Ag2CdGeSeS3 [Cm] / HSE06 (remark: doubtful: it includes the strain energy of another functional's geometry) / enthalpy of formation -0.4 eV/atom
LaZn3 [Pmmn] / rev-vdW-DF2 (remark: doubtful: it includes the strain energy of another functional's geometry) / enthalpy of formation -0.3 eV/atom
RbKPdBr2Cl2 [P2/m] / PBEsol / enthalpy of formation -1.4 eV/atom
LaTaSe4 [Cmc21] / PBEsol / enthalpy of formation -1.1 eV/atom
NbVIr2 [P4/mmm] / SCAN / enthalpy of formation -0.7 eV/atom
ZrWGe2Si2 [C2/m] / SOGGA (remark: doubtful: it includes the strain energy of another functional's geometry) / enthalpy of formation -0.4 eV/atom
InGaAlN3 [Pmm2] / PBEsol+D3(BJ) (remark: doubtful: it includes the strain energy of another functional's geometry) / enthalpy of formation -0.7 eV/atom
BaGa2Ge2 [I4/mmm] / r2SCAN / enthalpy of formation -0.4 eV/atom
VTaNbC3 [P4mm] / r2SCAN / enthalpy of formation -0.6 eV/atom
TaV2N [C2/m] / LDA (remark: doubtful: it includes the strain energy of another functional's geometry) / enthalpy of formation -0.9 eV/atom
V2Pd [Fmmm] / optB88-vdW / enthalpy of formation -0.2 eV/atom
Fe2Co2Al [R-3m] / HSE06 / enthalpy of formation -0.4 eV/atom